{"compound": "LiCa₂CuH₆", "space_group": "Fm3̄m", "method": "r²SCAN", "average Li Bader charge [e]": 0.84, "average Ca Bader charge [e]": 1.45, "average Cu Bader charge [e]": 0.28, "average H Bader charge [e]": -0.67}
{"compound": "Ni₆Cu₅Ge", "space_group": "Immm", "method": "r²SCAN", "average Ni Bader charge [e]": -0.06, "average Cu Bader charge [e]": 0.04, "average Ge Bader charge [e]": 0.18}